Simulation summary

With GGA-PBEsol, we obtain for Cd3HgS4 (P-43m) a lowest optical phonon frequency at Γ (imaginary shown as negative) of 35.68 cm⁻¹.

With r²SCAN, we obtain for TaNbGe (Fmmm, #69) (ε_[001] = -1%, uniaxial) a cell parameter a of 5.305 Å, a b lattice parameter of 8.760 Å, a lattice constant c of 8.686 Å, a ρ of 11.40 g/cm3, a nearest-neighbor distance averaged over all atoms of 2.664 Å and a shortest Ta nearest-neighbour distance of 2.675 Å.

Calculations on BaSbBi (Cmmm, #65) (P = 4.5 GPa) with r²SCAN (remark: doubtful) yield a DOS within ~0.2 eV of EF of 0.313 states/eV per atom.

With HSE, we obtain for rock-salt BaO (Fm-3m) (+0.5% biaxial strain in the (110) plane) a ρ of 5.987 g/cm3, a nearest-neighbor distance averaged over all atoms of 2.766 Å, a shortest O nearest-neighbour distance of 2.766 Å, a distance from oxygen to the furthest atom in its first coordination sphere of 2.778 Å and a strain perpendicular to the (110) plane of -0.350 %. Measurements on unstrained BaO (rock salt, Fm-3m) find a density of 5.992 g/cm³ (298 K, X-ray density).

Calculations on Rb2Ag2SeTe (P-6m2) with SCAN+rVV10 yield an enthalpy of formation of -0.74 eV per atom.

With r²SCAN, we obtain for cubic barium zirconium oxide (Pm-3m, #221) (ε_[001] = -2%, uniaxial) a static k value of 60.9. In the lab, unstrained BaZrO3 (cubic perovskite, Pm-3m) shows a static permittivity of 43.

Calculations on YMoB4 (P6/mmm, #191) with PET-OMat-S (machine-learned potential) yield a lowest optical phonon frequency at Γ (imaginary shown as negative) of 167.8 cm⁻¹.

Calculations on Ba2AgAuO4 (C2/m) with DFT-LDA (remark: doubtful: the cell and its end members may not have kept one structure) yield an alloy formation enthalpy from the C2/m parent compounds BaAuO2 and BaAgO2 of 54.14 meV/atom.

Calculations on HfTi2Ga (P4/mmm, #123) with GGA-PBEsol yield an incompressibility of 122 GPa.

With HSE, we obtain for RbK4AuSb2 (R-3m) a computed smallest valence-to-conduction band gap at the same k-point of 1.751 eV.

Calculations on Ca4BiSeSI (I-4m2, #119) with DFT-LDA (remark: doubtful) yield a hole effective mass mh* harmonically averaged over directions of 0.482 m_0.

Calculations on LiSrSb (P63/mmc) with AM05 yield a computed smallest valence-to-conduction band gap at the same k-point of 1.179 eV.

Calculations on Ga5AlNP5 (Cm, #8) with GFN1-xTB (tight binding) yield an atomic volume of 20.8 Å³ per atom.

With GGA-PBEsol, we obtain for Mg4HfAg (P4/mmm) an enthalpy of formation of -0.03 eV per atom.

Calculations on ScRhZn4 (F-43m, #216) ([001] axis strained by +2.4%, remaining dimensions unchanged) with BLYP yield a strain energy Es of 5.608 meV/atom and a uniaxial tensile stress (negative in compression) of 4.377 GPa.

With HSE, we obtain for Hf2ScN (P63/mmc, #194) (ε_[11-20] = -2.4%, uniaxial) a computed Eg of 0.00 eV.